- CuF6Pb in R-3, (11-20) surface plane, 10.8 Å film: HSE maximum spin magnetic moment on a single atom 0.853 μB
- La5Ru2 in P-1: BEEF-vdW density of states within about 0.4 eV of the Fermi energy 1.035 states/eV per atom